formula, case, theory, remark, energy of the final state relative to the neutral passivated site alone and H2O in the gas [eV]
a Ga dangling bond (backed by three N) near the interface of SiO2 on the polar faces of Al0.25Ga0.75N, "0.6 Å into the Al0.25Ga0.75N from interface 1, the metal face, (0001), of Al0.25Ga0.75N against SiO2, total charge 0, reaction: among the atoms of Ga-Cl + H2O, a step that breaks Al-Cl and forms Al-O", RPBE, one path at one site in one model; may include a change elsewhere in the stack; not checked against measurements, -0.51
As_2O≡Ga• near Al2O3 on cation-terminated In0.5Ga0.5As(001), "0.5 Å into the In0.5Ga0.5As from interface 2, the lower cation-terminated (001) face of In0.5Ga0.5As against Al2O3, total charge 0, reaction: Ga-F + H2O → Ga-OH + HF", HISS, one path at one site in one model; an end point may not be fully relaxed; the path dips below its end; not checked against measurements, 0.19
Si dangling bond with back-bonds to two Si and one Ge near the interface between the HfO2/SiO2 bilayer and Si0.75Ge0.25(001) pseudomorphic to Si, "0.4 Å into the Si0.75Ge0.25 from interface 1, the upper (001) face of Si0.75Ge0.25 against SiO2, total charge 0, reaction: Si-H + H2O → Si-OH + H2", HISS, one path at one site in one model; the products have a lower arrangement; not checked against measurements, 0.01
"threefold-coordinated Si atom with one dangling bond and three Si neighbours, near the interface between HfO2 and Si(001)", "0.7 Å into the Si from interface 2, the lower (001) face of Si against HfO2, total charge 0, reaction: Si-H + H2O → Si-OH + H2", RPBE, one path at one site in one model; an end point may not be fully relaxed; the path dips below its end; not checked against measurements, -0.71